Computed values

At the PBEsol level, the Cr interstitial (Cr_{i}) in BN (F-43m) (charge-neutral) (remark: from a small supercell, whose images affect the defect strongly) shows a d(Cr–B) to the closest B atom of 1.79 Å, a Cr–B distance (2nd to 3rd nearest B atoms) of 1.81 Å, a distance between Cr and its 4th closest B neighbour of 1.83 Å, a Cr–N distance to the 2 nearest N neighbors of 1.94 Å, a 3rd shortest Cr–N interatomic distance of 1.95 Å and a Cr–N distance (4th to 5th nearest N atoms) of 1.97 Å.